Formula	System	Method	Remark	Result
slab of Ge(110) whose top-layer atoms are each capped with one H	etch step (*Ge)(*GeH)2Ge• + Br2(g) → (*Ge)(*GeH)2GeBr + Br(g) (the dangling bond taking Br from Br2), simulation cell of 1.36 nm²	r2SCAN+rVV10	not checked against measurements; without the halogen atom's spin-orbit coupling	adsorption energy before reaction (negative if bound) -0.48 eV; reaction energy (from the separated reactants to the separated products) -1.12 eV; reaction energy (from the separated reactants to the adsorbed products, before desorption) -1.78 eV
bare amorphous Al2O3	etch step CHF3(g) → CF2 (near the surface, with no covalent bond to it) + F (on 1 Al) + H (on 1 O) (CHF3 breaking its C-F bond), 1.11 nm² cell	HSE06-D3(BJ)//r2SCAN+rVV10	not checked against measurements; one patch of a glass that a learned potential made	adsorption energy before reaction (negative if bound) -0.52 eV; reaction energy (from the separated reactants to the product) -0.17 eV
hydroxylated α-cristobalite SiO2(101) (single silanols, 4.9 OH/nm²)	reaction In-O-H* + Ti(OMe)4 → In-O-Ti(OMe)3* + MeOH (next cycle's ligand exchange; following O-H* + InMe3 → O-InMe2* + CH4 and then O-InMe2* + H2O → O-InMe(OH)* + CH4 and then O-InMe(OH)* + H2O → O-In(OH)2* + CH4; the grafted In is bonded to one O and one OH of the surface), in-plane supercell area of 1.63 nm²	HSE06-D3(BJ)//r2SCAN+rVV10	not checked against measurements; the starting surface has a lower form	adsorption energy before reaction (negative if bound) -2.00 eV; reaction energy (from the separated reactants to the separated products) -0.46 eV; reaction energy (from the separated reactants to the separated products, at the best site found) -1.04 eV; reaction energy (from the separated reactants to the adsorbed products, before desorption) -1.54 eV; desorption energy of the gaseous product 1.08 eV
β-Si3N4(0001) with 6.0 × 10¹⁴ NH2/cm² and 6.0 × 10¹⁴ NH/cm²	etch step (*N)2(*NH)Si(OCH3) + H2O(g) → (*N)2(*NH)Si(OH) + CH3OH(g) (H2O replacing OCH3), simulation cell of 1.50 nm²	r2SCAN+rVV10	not checked against measurements	adsorption energy before reaction (negative if bound) -0.53 eV; reaction energy (from the separated reactants to the separated products) -0.21 eV; reaction energy (from the separated reactants to the adsorbed products, before desorption) -0.83 eV; desorption energy of the gaseous product 0.62 eV
hydroxylated β-Ga2O3 substrate, (010) face, OH site density 5.8 nm^-2 (terminal) and 5.8 nm^-2 (bridging)	reaction O-H* + Sn(iPr)(NMe2)3 → O-Sn(iPr)(NMe2)2* + HNMe2 (first ligand exchange), A = 1.37 nm² per surface cell	HSE06-D3(BJ)//r2SCAN+rVV10	not checked against measurements	adsorption energy before reaction (negative if bound) -1.36 eV; reaction energy (from the separated reactants to the separated products) -1.38 eV; reaction energy (from the separated reactants to the separated products, at the best site found) -1.39 eV; reaction energy (from the separated reactants to the adsorbed products, before desorption) -1.62 eV; desorption energy of the gaseous product 0.23 eV
AlN(0001) 2×2 (N adatoms, H-covered)	reaction CH3(g) + H* → CH4(g) (abstraction by a radical) at a surface N adatom, A = 1.00 nm² per surface cell	ωB97M-V//r2SCAN+rVV10	not checked against measurements; an electron probably moves on adsorption; the surface has already gained unpaired spins	adsorption energy before reaction (negative if bound) -0.69 eV
H-terminated Si(001)-(2×1) except at the reaction site	reaction GaCl3(g) → GaCl2* + Cl* (dissociative adsorption) at the two atoms of one dimer (bare Si and bare Si), A = 2.36 nm² per surface cell	RPBE//r2SCAN+rVV10	not checked against measurements	adsorption energy before reaction (negative if bound) -0.66 eV
clean m-ZrO2(-111)	etch step *ZrBr + HBr(g) → *ZrBr-Br + H (on 1 O), where Br is shared with Zr (HBr splitting its H-Br bond; once the site has reacted with 1 HBr), surface area of 1.33 nm² per cell	RPBE//r2SCAN+rVV10	not checked against measurements	adsorption energy before reaction (negative if bound) -0.18 eV
adsorbate-free GaP(110)	reaction Te(C2H5)2(g) → TeC2H5* + C2H5* (dissociative adsorption; TeC2H5 goes to the Ga atom and C2H5 to the P atom) at two bonded surface atoms (bare Ga and bare P), in-plane supercell area of 1.25 nm²	RPBE//r2SCAN+rVV10	not checked against measurements	adsorption energy before reaction (negative if bound) -0.36 eV; reaction energy (from the separated reactants to the product) -0.56 eV
hydroxylated monoclinic HfO2(-111), with 2.3 terminal OH and 2.3 bridging OH per nm²	reaction O-TaCl4* + H2O → O-TaCl3(OH)* + HCl (co-reactant's ligand exchange; following O-H* + TaCl5 → O-TaCl4* + HCl; the grafted Ta is bonded to two O of the surface), in-plane supercell area of 1.31 nm²	RPBE//r2SCAN+rVV10	not checked against measurements; includes a rearrangement of the surface; the reference surface relaxed to a lower form; the surface rearranged as it relaxed	adsorption energy before reaction (negative if bound) -0.86 eV
(10-10) surface of fluorinated wurtzite-type ZnO, 11.9 F atoms/nm²	ligand transfer F* + BFCl2 → Cl* + BF2Cl, which hands Cl to a top Zn atom (originally bonded to 4 F and 1 O), surface area of 1.34 nm² per cell	r2SCAN+rVV10	not checked against measurements; the surface is metastable, as it has a lower form	adsorption energy before reaction (negative if bound) -1.18 eV; reaction energy (from the separated reactants to the separated products) -1.17 eV; reaction energy (from the separated reactants to the adsorbed products, before desorption) -2.25 eV; desorption energy of the gaseous product 1.08 eV